crystal & system & theory & remark & sum of the Bader charges of the atoms from the gas phase (products adsorbed) [e] \\
\hline
pristine amorphous Al$_2$O$_3$ & etch step ClF3(g) → ClF2 (on 1 Al and 1 O) + F (on 1 Al) (ClF3 breaking its Cl-F bond), A$_{cell}$ = 1.11 nm² & r2SCAN+rVV10 & a lower product lies off this path; one patch of a glass that a learned potential made; charges from the smooth valence density & -0.76 \\